Computed values

Crystal	Symmetry	Method	Calculated density [g/cc]	Decomposition energy (negative if stable) [meV per atom]	Cohesive energy Ec [eV per atom]	Density of states at the Fermi level [per eV per atom]
BaIn2Bi	Cmcm	r2SCAN+rVV10	7.06	50	3.10	0.39